Simulation summary

With rev-vdW-DF2, we obtain for Ta5P3 (#62) a nearest-neighbour P-P distance of 3.290 Å, a d_min(P-Ta) of 2.430 Å and a nearest-neighbour Ta-Ta distance of 2.824 Å. With rev-vdW-DF2, we obtain for NiAs-type vanadium monophosphide a nearest-neighbour P-P distance of 3.133 Å, a d_min(P-V) of 2.389 Å and a nearest-neighbour V-V distance of 3.121 Å. Calculations on tantalum monophosphide (#109) with rev-vdW-DF2 yield a nearest-neighbour P-P distance of 3.294 Å, a d_min(P-Ta) of 2.526 Å and a nearest-neighbour Ta-Ta distance of 3.294 Å.